HSE06 gives a complex of a calcium dopant on a gallium site and a hydrogen interstitial in beta-gallia in C2/m (charge +1, spin 1/2, on the Ga site with 6 O at a mean 2.00 Å, about C1 symmetry, nucleus: Ga with 6 O at 1.94 to 2.07 Å, 4.39 Å from the atom with the most spin) a nuclear quadrupole coupling constant (NQCC) of gallium-69 of 12.8 MHz, a quadrupolar asymmetry parameter ηQ of 0.38, a net spin within the atom's Voronoi cell of 0.000 electrons and an integrated d spin density inside the atomic PAW sphere of 0.001 electrons.
PBEsol on HSE06 geometries predicts that Li on Ga's site next to P on N's site in wurtzite GaN in P63mc (charge -1, spin 1/2, about C3v symmetry, nucleus: Ga with 4 N at 1.89 to 1.97 Å, 3.62 Å from the atom with the most spin, mean of 6 alike) has a nuclear quadrupole coupling constant (NQCC) of gallium-69 of -18.9 MHz and a net spin within the atom's Voronoi cell of -0.001 electrons.
r2SCAN on HSE06 geometries predicts that a complex of a gallium dopant on an indium site and a zinc dopant on an indium site in bixbyite indium sesquioxide in Ia3̄ (charge 0, spin 1/2, on the In site with 6 O at a mean 2.18 Å and the In site with 6 O at a mean 2.19 Å, about C1 symmetry, nucleus: Ga with 6 O at 1.97 to 2.12 Å, part of the defect, 2.12 Å from the atom with the most spin) (remark: a lower, rearranged state exists) has a nuclear quadrupole coupling constant (NQCC) of gallium-69 of 14.5 MHz and a net spin within the atom's Voronoi cell of -0.008 electrons.
r2SCAN on HSE06 geometries predicts that a complex of a gallium dopant on a silicon site and the carbon vacancy in 4H-silicon carbide in P6₃mc (4H polytype, charge 0, spin 1/2, on the hexagonal site of Si and the quasi-cubic site of C, about Cs symmetry, nucleus: Ga with 3 C at 1.98 to 2.00 Å, part of the defect, 3.11 Å from the atom with the most spin) has a nuclear quadrupole coupling constant (NQCC) of gallium-69 of 75.3 MHz and a net spin within the atom's Voronoi cell of 0.011 electrons.
DD-PBE0 on HSE06 geometries gives a complex of a gallium dopant on an aluminum site and the aluminum vacancy in AlN (aluminum nitride) (charge -1, spin 1, about C1 symmetry, nucleus: Ga with 4 N at 1.91 to 1.95 Å, part of the defect, 3.78 Å from the atom with the most spin) a nuclear quadrupole coupling constant (NQCC) of gallium-69 of -11.0 MHz and a net spin within the atom's Voronoi cell of -0.002 electrons.